{"formula": "FeMo2", "sg": "P-3m1, #164", "case": "(11-20) slab, 4.3 Å thick film", "xc": "DFT (PBEsol)", "surface energy [J/m2]": 2.8}